Calculations on Pd₄SrGe₁₂ in Im3̄ with r2SCAN yield a λ_dip (reflectance) of 630 nm and a reflectance at the local minimum of the reflection spectrum of 57 %.
Calculations on Ir₂CoSc₃ in P3̄m1 with r2SCAN (remark: metallic, and in good metals electrons carry most of the heat) yield a ratio of bulk modulus to shear modulus of 2.04, a longitudinal sound velocity of 5.04 km/s, a S-wave velocity VS of 2.75 km/s, a Debye-averaged speed of sound of 3.06 km/s, a Debye temp. of 360 K and a lower limit of lattice thermal conductivity of 0.91 W m⁻¹ K⁻¹.
Calculations on MgCuBaSe₃ in Cmcm with r2SCAN yield a ΔHf of -1.29 eV/atom.
Calculations on Rb2YNpO6 in Fm-3m with r2SCAN yield a ΔHf of -2.85 eV/atom.